SnSi2O6 (C222) by revTPSS (remark: doubtful: it includes the strain energy of another functional's geometry) => energy relative to the composition-weighted average of SiO2 and SnO2 in their P6222 forms 3.874 meV atom⁻¹